Calculated properties

Crystal & Space group & Case & Theory & Remark & Result \\
\hline
In1 Pt2 Sr2 & C2/c & - & r²SCAN+rVV10 & - & mass density 9.12 g/cm^3; energy relative to competing phases -37 meV per atom; cohesive energy 4.65 eV atom⁻¹; density of states at the Fermi level 0.34 per eV per atom \\
In1 N3 Sc4 & P63/mmc & - & r²SCAN, harmonic & - & r2SCAN frequency of the lowest optical mode at Γ (negative values denote imaginary frequencies) 53 cm^-1; r2SCAN maximum zone-center phonon frequency without the nonanalytic correction 586 cm^-1; r2SCAN minimum phonon frequency ω_min over cell-doubling modes (< 0 if imaginary) 28 cm^-1; r²SCAN minimum phonon frequency (negative if imaginary, otherwise set to 0) 0 cm^-1; highest lattice vibrational frequency from the r2SCAN meta-GGA 591 cm^-1; average phonon frequency (r2SCAN) 324 cm^-1 \\
Fe3 Ga1 Ta2 & P63/mmc & - & r2SCAN & - & compression modulus 188 GPa \\
Ir2 Nb2 Pr1 & I4/mmm & - & r2SCAN & 4f moments left out & total magnetic moment per atom 0.00 Bohr magnetons per atom \\
As1 Sb3 Te6 & P21/m & - & HSE06 & - & calculated direct band gap 0.47 eV; calculated band-gap energy (incl. SOC) 0.30 eV \\
Fe2 O4 Zn1 & Imma & - & r²SCAN+U & - & total magnetic moment per atom 0.00 Bohr magnetons per atom \\
Ca1 Fe1 La1 O6 Sb1 & P1 & - & r²SCAN+U & - & ΔEf -2.62 eV atom⁻¹ \\
Ge1 Sb31 Si16 Zn16 & C2 & - & HSEsol & - & total magnetic moment per atom 0.00 Bohr magnetons per atom \\
La3Ge5 & Fdd2 & (135) surface & r2SCAN & - & γ_surf 0.83 J m-2 \\
C1 Pb1 Zr3(011) & Cmcm & - & r²SCAN+rVV10 & - & E_vac − EF 3.69 eV \\
Cr5 Mo4 & I4/mmm & no spin & r2SCAN & - & mass density 8.89 g/cm^3; cohesive energy 4.20 eV atom⁻¹; density of states at the Fermi level 0.58 per eV per atom \\
Ag1 Na2 Sb1(110) & Cmcm & against: InP & band alignment in G0W0 (on r²SCAN's bands) & - & G0W0 ionization potential 4.00 eV; electron affinity χ at the G_0W_0 level 2.77 eV; G₀W₀ CBO vs. InP 1.77 eV; Ev(InP) − Ev at the G0W0 level -1.98 eV; G0W0 limiting barrier height from InP -1.98 eV \\
monoclinic BaIrO3 & C2/m & - & r2SCAN & - & crystal elongation from the Wulff construction 1.33; flatness of the minimum-surface-energy crystal shape 1.01; percentage area of the main crystallographic form in the equilibrium habit 34 %; ⟨γ⟩_Wulff 0.854 J m-2; formation energy of a 5-nanometer particle -1.714 eV atom⁻¹; ECS sphericity 0.89 \\
La1 O4 Sc2 & Cmcm & - & r2SCAN & - & volume 12.7 A^3/atom \\
Ag4 Ca1 In4 Te16 Zn7 & I-4 & no spin & HSEsol & - & mass density 5.71 g/cm^3 \\
Al3 C4 Zr2(0001) & P63/mmc & - & the study of adsorption in HSE06+D4 (starting from r²SCAN's structures) & - & HSE06-D4 Ead of Cl -2.58 eV; HSE06-D4 adsorption energy of NH3 -1.41 eV; E_ads(Cl) − E_ads(NH3) (HSE06+D4) -1.18 eV \\